compound	symmetry	case	functional	average volume per atom [Å³/atom]
tetragonal Pb$_{5}$S$_{2}$Se$_{2}$Te	I4mm, #107	ordered I4mm structure with 60% unlike-atom pairs	PET-OMAD-S (machine-learned potential)	28.6
orthorhombic Ni$_{3}$Co$_{3}$FeMn	Pmmm, #47	-	DFT-LDA	10.1